Q: What does r2SCAN with semicore states give for an In atom (bonded to 6 O at 2.11 to 2.34 Å) in amorphous In-Ga-O with In:Ga = 3:1 (defect-free, quenched sample 8) (remark: such values missed their lab check, which had only other elements; a learned potential made the glass)?
A: The QCC C_Q for In-115 is 207 MHz.

Q: What does DFT (r2SCAN) give for an In atom (bonded to 6 O; 3.66 Å from the defect) at an O vacancy (charge +2; the missing O was bonded to 4 In; nearest metals In at 2.3 Å, In at 2.5 Å, In at 2.5 Å, In at 2.7 Å and In at 3.7 Å) in amorphous In2O3 (remark: such values missed their lab check, which had only other elements; a learned potential made the glass)?
A: The QCC C_Q for In-115 is 161 MHz and the EFG tensor asymmetry is 0.36.

Q: What does LAK on r2SCAN geometries give for an In atom (bonded to 5 O at 2.09 to 2.22 Å) (the lower in coupling of 2 such) in amorphous In-Zn oxide (In:Zn = 1:2) (defect-free, quenched sample 7) (remark: such values missed their lab check, which had only other elements; a learned potential made the glass)?
A: The QCC C_Q for In-115 is 159 MHz.

Q: What does LAK on r2SCAN geometries give for an In atom (bonded to 6 O at 2.11 to 2.35 Å) in amorphous In-Ga oxide (In:Ga = 1:5) (defect-free, quenched sample 4) (remark: such values missed their lab check, which had only other elements; a learned potential made the glass)?
A: The QCC C_Q for In-115 is 176 MHz.

Q: What does LAK on r2SCAN geometries give for an In atom (bonded to 4 O and 1 H; to 5 O without the defect; 1.90 Å from the defect) at an O vacancy holding one H (charge +1; as H on metal; the missing O was bonded to 2 In and 2 Zn; nearest metals In at 1.9 Å, Zn at 2.0 Å, Zn at 2.2 Å, In at 3.0 Å and Ga at 3.0 Å) in amorphous multicomponent oxide with In, Ga and Zn cations in a mole ratio of 1:1:4 (remark: such values missed their lab check, which had only other elements; a learned potential made the glass)?
A: The QCC C_Q for In-115 is 187 MHz.

Task: estimate the DFT (r2SCAN) result for an In atom (bonded to 5 O; 3.57 Å from the defect) at an O vacancy holding two H (charge 0; as two H on metals; the missing O was bonded to 1 In and 2 Ga; nearest metals Ga at 2.0 Å, Ga at 2.2 Å, In at 2.7 Å, In at 3.4 Å and In at 3.6 Å) in amorphous multicomponent oxide with In, Ga and Zn cations in a mole ratio of 3:1:1 (remark: such values missed their lab check, which had only other elements; a learned potential made the glass).
Answer: QCC C_Q for In-115 87 MHz and EFG tensor asymmetry 0.82

Q: What does r2SCAN with semicore states give for an In atom (bonded to 5 O at 2.07 to 2.16 Å) in amorphous In-Zn-O with In:Zn = 2:1 (defect-free, quenched sample 4) (remark: such values missed their lab check, which had only other elements; a learned potential made the glass)?
A: The QCC C_Q for In-115 is 221 MHz.

Task: estimate the LAK on r2SCAN geometries result for an In atom (bonded to 5 O at 2.06 to 2.43 Å) in amorphous multicomponent oxide with In, Ga and Zn cations in a mole ratio of 5:1:6 (defect-free, quenched sample 7) (remark: such values missed their lab check, which had only other elements; a learned potential made the glass).
Answer: QCC C_Q for In-115 77 MHz

Task: estimate the r2SCAN with semicore states result for an In atom (bonded to 6 O at 2.06 to 2.54 Å) in amorphous multicomponent oxide with In, Ga and Zn cations in a mole ratio of 2:1:3 (defect-free, quenched sample 3) (remark: such values missed their lab check, which had only other elements; a learned potential made the glass).
Answer: QCC C_Q for In-115 374 MHz

Q: What does DFT (r2SCAN) give for an In atom (bonded to 7 O; to 6 O without the defect; 3.94 Å from the defect) at interstitial H (charge -1; as H on metal; nearest metals Zn at 1.7 Å, In at 1.9 Å, In at 3.1 Å, Zn at 3.2 Å and In at 3.2 Å) in amorphous multicomponent oxide with In, Ga and Zn cations in a mole ratio of 4:1:1 (remark: such values missed their lab check, which had only other elements; a learned potential made the glass; usually not the lowest form at this charge)?
A: The QCC C_Q for In-115 is 86 MHz and the EFG tensor asymmetry is 0.74.

Q: What does DFT (r2SCAN) give for an In atom (bonded to 5 O; to 6 O without the defect; 2.65 Å from the defect) at an O vacancy with one H 2.7 Å away (charge -1; as H on metal; the missing O was bonded to 1 Ga and 2 Zn; the metals nearest to the vacant site are Ga at 1.4 Å, Zn at 1.8 Å, Ga at 2.9 Å, Zn at 3.4 Å and Ga at 3.7 Å) in low-density a-InGaZnO4 model with ρ = 5.53 g·cm⁻³ (remark: such values missed their lab check, which had only other elements; a learned potential made the glass; metals trap two of the electrons, and in HSE06 such forms are almost never as stable as charge +1)?
A: The QCC C_Q for In-115 is -302 MHz and the EFG tensor asymmetry is 0.53.

Q: What does DFT (r2SCAN) give for an In atom (bonded to 6 O; 3.03 Å from the defect) at an O vacancy holding one H (charge -1; as H on metal; the missing O was bonded to 1 In and 2 Ga; nearest metals Ga at 1.8 Å, Ga at 2.0 Å, In at 2.4 Å, Ga at 2.8 Å and In at 3.1 Å) in amorphous In-Ga oxide (In:Ga = 2:1) (remark: such values missed their lab check, which had only other elements; a learned potential made the glass; it may ionize in a larger cell; metals trap two of the electrons, and in HSE06 such forms are almost never as stable as charge +1)?
A: The QCC C_Q for In-115 is -153 MHz and the EFG tensor asymmetry is 0.48.

Q: What does LAK on r2SCAN geometries give for an In atom (with a share of the trapped electrons; neighbours O at 2.04, 2.17, 2.22 and 2.44 Å; nearest metal Ga at 2.79 Å; 1.78 Å from the defect) at an O vacancy with one H 4.3 Å away (charge -1; as H on metal; the missing O was bonded to 1 In and 2 Ga; the metals nearest to the vacant site are Ga at 1.6 Å, Ga at 1.7 Å, In at 1.8 Å, Ga at 2.7 Å and Ga at 4.2 Å) in amorphous In-Ga-O with In:Ga = 1:1 (remark: such values missed their lab check, which had only other elements; a learned potential made the glass; metals trap two of the electrons, and in HSE06 such forms are almost never as stable as charge +1)?
A: The QCC C_Q for In-115 is 238 MHz and the EFG tensor asymmetry is 0.63.

Q: What does LAK on r2SCAN geometries give for an In atom (bonded to 5 O at 2.07 to 2.28 Å) in amorphous In-Ga-Zn oxide (In:Ga:Zn = 10:1:1) (defect-free, quenched sample 5) (remark: such values missed their lab check, which had only other elements; a learned potential made the glass)?
A: The QCC C_Q for In-115 is 263 MHz.

Q: What does HSE06 on r2SCAN geometries give for an In atom (bonded to 4 O; to 5 O without the defect; 2.35 Å from the defect) at an O vacancy (charge +2; the missing O was bonded to 2 In and 1 Ga; nearest metals In at 2.1 Å, In at 2.4 Å, Ga at 2.8 Å, Ga at 3.1 Å and Zn at 3.3 Å) in amorphous multicomponent oxide with In, Ga and Zn cations in a mole ratio of 2:3:1 (remark: such values missed their lab check, which had only other elements; a learned potential made the glass; includes a lasting rearrangement of the glass)?
A: The QCC C_Q for In-115 is -414 MHz.

Q: What does DFT (r2SCAN) give for an In atom (bonded to 5 O; 3.54 Å from the defect) at an O vacancy (charge 0; the missing O was bonded to 2 In and 1 Zn; nearest metals In at 1.2 Å, In at 2.1 Å, Zn at 2.2 Å, Zn at 3.1 Å and In at 3.4 Å) in amorphous In-Zn oxide (In:Zn = 5:1) (remark: such values missed their lab check, which had only other elements; a learned potential made the glass)?
A: The QCC C_Q for In-115 is 180 MHz and the EFG tensor asymmetry is 0.62.

Task: estimate the DFT (r2SCAN) result for an In atom (neighbours O at 2.10, 2.20, 2.23, 2.24 and 2.25 Å; H at 1.96 Å; nearest metal Zn at 3.08 Å; 1.96 Å from the defect) at an O vacancy with one H 4.4 Å away (charge -1; as H on metal; the missing O was bonded to 3 In; the metals nearest to the vacant site are In at 1.5 Å, In at 2.2 Å, Ga at 2.5 Å, In at 2.7 Å and In at 3.5 Å) in amorphous multicomponent oxide with In, Ga and Zn cations in a mole ratio of 3:1:2 (remark: such values missed their lab check, which had only other elements; a learned potential made the glass; it may ionize in a larger cell; metals trap two of the electrons, and in HSE06 such forms are almost never as stable as charge +1; includes a lasting rearrangement of the glass).
Answer: QCC C_Q for In-115 -154 MHz and EFG tensor asymmetry 0.41

Q: What does HSE06 on r2SCAN geometries give for an In atom (bonded to 6 O; 3.76 Å from the defect) at an O vacancy with one H 4.6 Å away (charge -1; as H on metal; the missing O was bonded to 3 In and 1 Zn; the metals nearest to the vacant site are In at 1.7 Å, In at 2.3 Å, In at 2.5 Å, In at 2.5 Å and Zn at 3.5 Å) in amorphous In-Zn-O with In:Zn = 1:1 (remark: such values missed their lab check, which had only other elements; a learned potential made the glass; it may ionize in a larger cell; metals trap two of the electrons, and in HSE06 such forms are almost never as stable as charge +1)?
A: The QCC C_Q for In-115 is 248 MHz.

Q: What does DFT (r2SCAN) give for an In atom (bonded to 5 O; 3.25 Å from the defect) at interstitial H (charge -1; as H on metal; nearest metals Zn at 1.7 Å, Zn at 1.8 Å, Ga at 3.1 Å, Zn at 3.1 Å and Ga at 3.2 Å) in amorphous multicomponent oxide with In, Ga and Zn cations in a mole ratio of 3:2:1 (remark: such values missed their lab check, which had only other elements; a learned potential made the glass; usually not the lowest form at this charge; the sign means little, as η is near 1)?
A: The QCC C_Q for In-115 is 152 MHz and the EFG tensor asymmetry is 0.96.

Task: estimate the LAK on r2SCAN geometries result for an In atom (bonded to 5 O; to 6 O without the defect; 2.06 Å from the defect) at an O vacancy (charge +2; the missing O was bonded to 1 In and 2 Ga; nearest metals Ga at 1.8 Å, In at 2.1 Å, Ga at 2.6 Å, Ga at 3.2 Å and In at 3.3 Å) in amorphous In-Ga-O with In:Ga = 1:2 (remark: such values missed their lab check, which had only other elements; a learned potential made the glass; includes a lasting rearrangement of the glass).
Answer: QCC C_Q for In-115 -264 MHz

Task: estimate the HSE06 on r2SCAN geometries result for an In atom (bonded to 5 O; 3.30 Å from the defect) at an O vacancy holding one H (charge -1; as H on metal; the missing O was bonded to 1 In, 1 Ga and 1 Zn; nearest metals Ga at 1.5 Å, In at 1.8 Å, Zn at 2.1 Å, In at 3.6 Å and In at 3.6 Å) in amorphous multicomponent oxide with In, Ga and Zn cations in a mole ratio of 2:1:1 (remark: such values missed their lab check, which had only other elements; a learned potential made the glass; it may ionize in a larger cell; metals trap two of the electrons, and in HSE06 such forms are almost never as stable as charge +1).
Answer: QCC C_Q for In-115 256 MHz